- LaY$_2$F$_3$At$_6$ in No. 8: r²SCAN+D3(BJ) average distance from La to its 3 nearest neighbors 2.517 Å, average distance from Y to its 3 nearest neighbors 2.370 Å
- LaAu$_2$Zn$_2$ in No. 139, under uniaxial strain of +1% in the [001] direction: WC volume per atom 20.5 Å³/atom
- NbV$_2$S$_6$ in No. 148: rVV10 lowest optical-branch frequency at the BZ center (negative for an imaginary mode) -43.14 cm^-1
- AgYGaSn in No. 47: MACE-MPA-0 (machine-learned potential) formation enthalpy -0.45 eV/atom
- gallium orthotantalate in No. 65, under uniaxial strain of +3% in the [100] direction: r²SCAN lowest optical-branch frequency at the BZ center (negative for an imaginary mode) 109.9 cm^-1, mean κ$_{lat}$ (T = 300 K) 15.88 W/(m K), isotopically pure lattice thermal conductivity κ$_{pure}$ at 300 K, averaged over x, y and z 15.92 W/(m K)
- Zr2N2O in I4/mmm: TASK calculated direct band gap 2.823 eV
- Co2PdSn4 in R-3m: HSE lowest optical-branch frequency at the BZ center (negative for an imaginary mode) 92.31 cm^-1
- ordered Ge$_{0.25}$Si$_{0.75}$ in No. 115, 0.5 GPa: DFT-LDA volume per atom 20.2 Å³/atom